Computed values

Formula, Space group, System, Theory, Result
RhAuSn2, No. 164, -, r²SCAN, resistivity from phonons at 300 K (in the basal plane) 9.727 μΩ cm; resistivity from phonons at 300 K (along c) 24.50 μΩ cm; electron-phonon coupling constant λ 0.472; electrons' mean free path at 300 K 9.045 nm
Li2TlAlSe4, I-4, -1% biaxial strain in the (001) plane, PBEsol, "energy relative to the unstrained cell 0.514 meV/atom; mean in-plane stress, positive in tension -0.339 GPa"
Al5P4Sb, I-4, -, PBEsol, elastic constant C13 59.75 GPa; elastic constant C33 116.7 GPa; elastic constant C44 53.95 GPa; Poisson's ratio (Hill average) 0.275; Vickers hardness (empirical estimate) 6.279 GPa; longitudinal speed of sound in a polycrystal 6.818 km/s
LaAuSb, No. 156, -, r²SCAN, calculated band gap 0.00 eV